Compound & Case & Theory & Remark & Result \\
\hline
amorphous In-Ga-Zn oxide (In:Ga:Zn = 1:4:1) & O atom (bonded to 3 Ga and 1 Zn; 3.33 Å from the defect) at an O vacancy holding one H (charge -1; as H on metal; the missing O was bonded to 2 Ga; nearest metals Ga at 1.9 Å, Ga at 2.3 Å, Zn at 2.6 Å, Ga at 2.9 Å and Zn at 3.0 Å) & HSE06 on r2SCAN geometries & such values missed their lab check; a learned potential made the glass; metals trap two of the electrons, and in HSE06 such forms are almost never as stable as charge +1 & ¹⁷O quadrupolar coupling constant C_Q -4.39 MHz \\
α-quartz SiO2(0001) with 9.7 F per nm² & etch step (*O)SiF3 + *Si-F → *O-*Si + SiF4(g) (SiF4 leaving, with a neighbour's F; once the site has reacted with 1 HF), 1.44 nm² cell & HSE06-D3(BJ)//r2SCAN+rVV10 & r2SCAN+rVV10 missed its lab check on desorption; a better way to the gas may need less & desorption energy E_des of the volatile product 0.38 eV \\
Ru(0001), with a quarter layer of O in hcp hollows (2×2) & band of the C-C stretch of CH bonded to two C and Pt (mixed with the bend of CH bonded to two C and Pt; C-C stretch of CH2 bonded to C and Ru; the 4th highest in wavenumber of 4 such; one mode per cell) at the reacting site after the step Pt(MeCp)Me3 → C9H15Pt* + H* (Pt(MeCp)Me3 dissociates at a C-H bond of the ring's methyl), 1.0 nm² cell & r2SCAN+rVV10 & the product may have lower forms & ⟨d⟩ of the stretching bonds 1.424 Å; Cartesian IFC between the bonded atoms in the bond direction 27.9 eV/Å²; participation of the named motion in the band 29 % \\
initially unpassivated, dimerized silicon (100) in the buckled p(2×2) structure, after adsorbing 1.7 sulfur atoms per nm² & removal of one surface atom as SiS(g), 1.18 nm² surface cell & r2SCAN+rVV10 & not checked against measurements; an upper bound & removal energy at the easiest site found, with any ligands taken from the surface 4.72 eV \\
gas-phase ion-pair formation e⁻ + Hf(allyl)(NMe2)3 → Hf(allyl)(NMe2)2⁺ + NMe2⁻ + e⁻ & - & r2SCAN-D4//ωB97X-D3(BJ) & not checked against measurements & 0 K thermochemical threshold energy 8.34 eV \\
amorphous In-Zn oxide (In:Zn = 1:2) & O atom (neighbours Zn at 1.99 Å (which has 4 O), Zn at 2.02 Å (3 O), In at 2.08 Å (4 O), Zn at 2.20 Å (4 O); 2.52 Å from the defect) at an O vacancy holding one H (charge +1; as H on metal; the missing O was bonded to 1 In and 3 Zn; nearest metals Zn at 1.7 Å, In at 1.9 Å, Zn at 2.2 Å, Zn at 2.7 Å and In at 3.3 Å) & r²SCAN & not checked against measurements; a learned potential made the glass; without the cell's charged background, about 0.2 eV higher per unit of positive charge; with the core hole its sign may differ & initial-state O 1s core-level binding energy shift relative to the O average in the defect-free film 0.39 eV; ΔEB(O 1s, initial state) with respect to the same site in the defect-free cell 0.42 eV \\
the gas-phase abstraction NiCl2 + GeH3 → NiCl + GeH3Cl & - & transition-state theory with Eckart tunneling on ωB97M-V//ωB97X-D3(BJ) & not checked against measurements; in ωB97M-V at 300 °C it's limited by collisions, so only an upper bound; overstated, as the saddle lies below the reactants & log10(k∞/cm³ molecule⁻¹ s⁻¹) at 100 °C -9.5; log10(k∞/cm³ molecule⁻¹ s⁻¹) at 200 °C -9.4; log10(k∞/cm³ molecule⁻¹ s⁻¹) at 300 °C -9.4; log10(k∞/cm³ molecule⁻¹ s⁻¹) at 400 °C -9.4 \\
bare Ni(111) & band of the symmetric Mo-O stretch of O bonded to Mo and Ni (one mode per cell) at the reacting site after the step MoO2Cl2 → MoO2Cl* + Cl*, 0.8 nm² cell & GGA-PBEsol & such values missed their lab check in r2SCAN+rVV10; the product may have lower forms & harmonic vibrational frequency 826 cm⁻¹ \\